Within vdW-DF2, the (010) surface of Ti13Ni2 [P-1] (12.8 Å film) is found to have a vacuum work function of 3.8 eV. Iron-site copper (Cu_Fe) in Sr3CaFe4O12 [P4/mmm] (1 in 8) was studied in DFT-PBEsol (remark: doubtful), where its substitution energy equals 2.9 eV. Within DFT-r2SCAN, platinum-site vanadium (site 2 of 2) in FePt3 [P4/mmm] (1 in 24) (remark: doubtful: it includes the strain energy of another functional's geometry) is found to have a substitution energy of -1.1 eV. The (11-20) surface of SrRhAs [P63/mmc] (4.2 Å film) was studied in r²SCAN+SOC, where its vacuum work function equals 3.3 eV.